{"compound": "LiSi2B", "space_group": "P42/nmc", "system": "(101) surface, ending in Li over 2 Si, from the bulk band edges", "method": "r²SCAN", "electron affinity (EA) [eV]": 2.66}
{"compound": "layered hexagonal MgMoN₂", "system": "(101̄0) facet, outermost layer Mo (out of MoN₂), subsurface 2 N (out of MoN₂) and 2 Mg, from the bulk band edges", "method": "HSE", "electron affinity (EA) [eV]": 1.83}